First-principles data

Calculations on tetragonal Ra3Hf2O7 (I4/mmm, no. 139) with r²SCAN shifted to the HSE06 gap yield an index of refraction at 589 nm for light polarized perpendicular to the c-axis of 2.03 and an index of refraction along c at a wavelength of 589 nm of 2.05.
With r²SCAN+rVV10 shifted to the HSE06 gap, we obtain for Cs2LiGeBr5 (Cmc21) a refractive index along the a axis at 589 nm of 2.00, a refractive index n along [010] at λ = 589 nm of 1.96 and an index of refraction along c at a wavelength of 589 nm of 1.93.
With r²SCAN+rVV10 shifted to the HSE06 gap, we obtain for trigonal scandium(III) telluride (Sc2Te3) (P-31c, no. 163) an index of refraction at 589 nm for light polarized perpendicular to the c-axis of 4.25 and an index of refraction along c at a wavelength of 589 nm of 2.93.
With r²SCAN+U shifted to the HSE06 gap, we obtain for MgMn2V2O8 (Amm2) a refractive index along the a axis at 589 nm of 2.12, a refractive index n along [010] at λ = 589 nm of 2.17 and an index of refraction along c at a wavelength of 589 nm of 2.22.
Calculations on triclinic In2F3 (P-1, no. 2) with r²SCAN shifted to the HSE06 gap yield a refractive index at 589 nm in a direction 40° from the b axis of 1.71, a refractive index at 589 nm in a direction 32° from the a axis of 1.69 and a n at 589 nm along the indicatrix axis 27° from the crystallographic c axis of 1.91.
With r²SCAN shifted to the HSE06 gap, we obtain for orthorhombic Sr3GaN3 (Pnma, no. 62) a refractive index along the a axis at 589 nm of 2.64, a refractive index n along [010] at λ = 589 nm of 2.92 and an index of refraction along c at a wavelength of 589 nm of 2.69.
Calculations on monoclinic SrMnTaO5 (C2/c, no. 15) with r²SCAN+U shifted to the HSE06 gap yield a refractive index at 589 nm in a direction 27° from the a axis of 2.07, a n at 589 nm along the indicatrix axis 47° from the crystallographic c axis of 2.17 and a refractive index n along [010] at λ = 589 nm of 2.22.
With r²SCAN shifted to the HSE06 gap, we obtain for monoclinic V3Ni5Sb5 (C2, no. 5) a refractive index at 589 nm in a direction 67° from the a axis of 4.24, a refractive index n along [010] at λ = 589 nm of 4.67 and a n at 589 nm along the indicatrix axis 22° from the crystallographic c axis of 5.06.
With r²SCAN+U shifted to the HSE06 gap, we obtain for tetragonal La2Co2O7 (I-4, no. 82) an index of refraction at 589 nm for light polarized perpendicular to the c-axis of 3.03 and an index of refraction along c at a wavelength of 589 nm of 3.27.
Calculations on CaPdO3 (P6322) with r²SCAN shifted to the HSE06 gap yield an index of refraction at 589 nm for light polarized perpendicular to the c-axis of 2.28 and an index of refraction along c at a wavelength of 589 nm of 2.61.
Calculations on rhombohedral LiLu(CO3)2 (R-3, no. 148) with r²SCAN shifted to the HSE06 gap yield an index of refraction at 589 nm for light polarized perpendicular to the c-axis of 1.77 and an index of refraction along c at a wavelength of 589 nm of 1.58.
With r²SCAN shifted to the HSE06 gap, we obtain for ScNbPt2Sn2 (Pmn21) a refractive index along the a axis at 589 nm of 5.29, a refractive index n along [010] at λ = 589 nm of 5.30 and an index of refraction along c at a wavelength of 589 nm of 5.54.
With r²SCAN+rVV10 shifted to the HSE06 gap, we obtain for monoclinic calcium hypophosphite (Ca(H2PO2)2) (C2/c, no. 15) a n at 589 nm along the indicatrix axis 25° from the crystallographic c axis of 1.58, a refractive index at 589 nm in a direction 38° from the a axis of 1.62 and a refractive index n along [010] at λ = 589 nm of 1.64.
With r²SCAN+rVV10 shifted to the HSE06 gap, we obtain for BaSn2S5 (Pccn) a refractive index along the a axis at 589 nm of 2.74, a refractive index n along [010] at λ = 589 nm of 2.77 and an index of refraction along c at a wavelength of 589 nm of 2.65.
Calculations on monoclinic calcium magnesium silicide (CaMgSi) (P21/m, no. 11) with r²SCAN shifted to the HSE06 gap yield a refractive index n along [010] at λ = 589 nm of 4.96, a n at 589 nm along the indicatrix axis 28° from the crystallographic c axis of 5.34 and a refractive index at 589 nm in a direction 28° from the a axis of 5.93.
With r²SCAN shifted to the HSE06 gap, we obtain for soddyite (U2SiO8·2H2O) a refractive index along the a axis at 589 nm of 1.87, a refractive index n along [010] at λ = 589 nm of 1.80 and an index of refraction along c at a wavelength of 589 nm of 1.71.
With r²SCAN shifted to the HSE06 gap, we obtain for Sb4O7 (P-1) a refractive index at 589 nm in a direction 26° from the b axis of 2.18, a refractive index at 589 nm in a direction 46° from the a axis of 2.26 and a n at 589 nm along the indicatrix axis 33° from the crystallographic c axis of 2.28.
With r²SCAN+rVV10 shifted to the HSE06 gap, we obtain for CsPb3Cl7 (C2/m) a refractive index at 589 nm in a direction 35° from the a axis of 2.07, a n at 589 nm along the indicatrix axis 50° from the crystallographic c axis of 2.09 and a refractive index n along [010] at λ = 589 nm of 2.16.
With r²SCAN shifted to the HSE06 gap, we obtain for monoclinic NaSbP2S6 (P21, no. 4) a refractive index n along [010] at λ = 589 nm of 2.55, a refractive index at 589 nm in a direction 27° from the a axis of 2.57 and a n at 589 nm along the indicatrix axis 30° from the crystallographic c axis of 2.76.
With r²SCAN+rVV10 shifted to the HSE06 gap, we obtain for CsAu2AsSe4 (I222) a refractive index along the a axis at 589 nm of 3.21, a refractive index n along [010] at λ = 589 nm of 3.42 and an index of refraction along c at a wavelength of 589 nm of 2.95.
Calculations on tetragonal KLiSe (P4/nmm, no. 129) with r²SCAN shifted to the HSE06 gap yield an index of refraction at 589 nm for light polarized perpendicular to the c-axis of 2.04 and an index of refraction along c at a wavelength of 589 nm of 2.06.
Calculations on tetragonal La3MoN5 (I4/mcm, no. 140) with r²SCAN shifted to the HSE06 gap yield an index of refraction at 589 nm for light polarized perpendicular to the c-axis of 3.22 and an index of refraction along c at a wavelength of 589 nm of 3.46.
With r²SCAN shifted to the HSE06 gap, we obtain for SmYbS3 (Cmcm) a refractive index along the a axis at 589 nm of 1.82, a refractive index n along [010] at λ = 589 nm of 3.06 and an index of refraction along c at a wavelength of 589 nm of 2.02.
Calculations on orthorhombic Li5BiS4 (Immm, no. 71) with r²SCAN shifted to the HSE06 gap + spin-orbit coupling yield a refractive index along the a axis at 589 nm of 3.03, a refractive index n along [010] at λ = 589 nm of 3.18 and an index of refraction along c at a wavelength of 589 nm of 2.74.